| formula | case | functional | remark | result |
|---|---|---|---|---|
| dimer-reconstructed Si(100)-(2×1) surface with each dimer atom capped by one H | etch step H2O2(g) → H2O (near the surface, with no covalent bond to it) + O (on its neighbour Si and the site's own Si), with the surface's Si-Si (the named bond) parted (the first reaction of H2O2 near the Si-Si back bond of (*Si)SiF3; once the site has reacted with 2 HF), 1.18 nm² slab cell | transition-state theory on r2SCAN+rVV10 | this method missed its lab check on barriers; another bond may react more easily | common logarithm of the reaction frequency per free site in s⁻¹ at 25 °C, gas supplied at 1 Torr -1.6; common logarithm of the reaction frequency per free site in s⁻¹ at 250 °C, gas supplied at 1 Torr -0.2; common logarithm of the reaction frequency per free site in s⁻¹ at 600 °C, gas supplied at 1 Torr 0.7; log10 k (k in s⁻¹) at 25 °C, starting from the adsorbed state 3.4; log10 k (k in s⁻¹) at 250 °C, starting from the adsorbed state 6.9; log10 k (k in s⁻¹) at 600 °C, starting from the adsorbed state 8.8 |
| hydroxylated α-cristobalite SiO2(101) with 4.9 single silanols per nm² | etch step (*O)2SiF2 + HCl(g) → (*O)SiClF2 + *OH (HCl breaking the Si-O back bond; once the site has reacted with 1 HF), 1.63 nm² slab cell | transition-state theory on ωB97M-V//r2SCAN+rVV10 with a CCSD(T) cluster correction | r2SCAN+rVV10 missed its lab check on barriers | common logarithm of the reaction frequency per free site in s⁻¹ at 25 °C, gas supplied at 1 Torr -21.6; common logarithm of the reaction frequency per free site in s⁻¹ at 250 °C, gas supplied at 1 Torr -11.4; common logarithm of the reaction frequency per free site in s⁻¹ at 600 °C, gas supplied at 1 Torr -5.9; log10 k (k in s⁻¹) at 25 °C, starting from the adsorbed state -18.5; log10 k (k in s⁻¹) at 250 °C, starting from the adsorbed state -5.5; log10 k (k in s⁻¹) at 600 °C, starting from the adsorbed state 1.4 |
| Si0.5Ge0.5(100)-(2×1), with one Cl on each dimer atom | etch step (*Ge)(*GeCl)(*Si)SiCl + HCl(g) → (*Ge)(*Si)SiCl2 + *GeHCl (HCl breaking the Si-Ge dimer bond), 1.22 nm² cell | transition-state theory on r2SCAN+rVV10 | this method missed its lab check on barriers; one random arrangement of the alloy | common logarithm of the reaction frequency per free site in s⁻¹ at 25 °C, gas supplied at 1 Torr -22.1; common logarithm of the reaction frequency per free site in s⁻¹ at 250 °C, gas supplied at 1 Torr -11.4; common logarithm of the reaction frequency per free site in s⁻¹ at 600 °C, gas supplied at 1 Torr -5.5; log10 k (k in s⁻¹) at 25 °C, starting from the adsorbed state -15.4 |
| β-Si3N4(0001) with 6.0 NH2 and 6.0 NH per nm² | etch step (*N)2(*NH)Si(SH) + HF(g) → (*N)2(*NH)SiF + H2S(g) (HF replacing SH), 1.50 nm² cell | transition-state theory on rev-vdW-DF2//r2SCAN+rVV10 | r2SCAN+rVV10 missed its lab check on barriers | decadic logarithm of the barrier-crossing frequency per vacant site in s⁻¹ from the gas at 1 Torr and 25 °C -18.8; decadic logarithm of the barrier-crossing frequency per vacant site in s⁻¹ from the gas at 1 Torr and 250 °C -9.7; decadic logarithm of the barrier-crossing frequency per vacant site in s⁻¹ from the gas at 1 Torr and 600 °C -4.7; log₁₀ of the surface reaction rate constant k (s⁻¹) from the adsorbed state at 25 °C -16.3; log₁₀ of the surface reaction rate constant k (s⁻¹) from the adsorbed state at 250 °C -4.1; log₁₀ of the surface reaction rate constant k (s⁻¹) from the adsorbed state at 600 °C 2.3 |
| H-covered Ge(110) surface, apart from the reacting sites | reaction SbH3(g) → SbH2* + H* (dissociative adsorption) at two bonded surface atoms (bare Ge and bare Ge), in-plane supercell area 1.36 nm² | transition-state theory on RPBE//r2SCAN+rVV10 | r2SCAN+rVV10 missed its lab check on barriers | log10 of the number of barrier crossings per second per free site from the gas at 1 Torr, 300 °C -3.4; log10 of the number of barrier crossings per second per free site from the gas at 1 Torr, 400 °C -2.5; log10 of the number of barrier crossings per second per free site from the gas at 1 Torr, 500 °C -1.9 |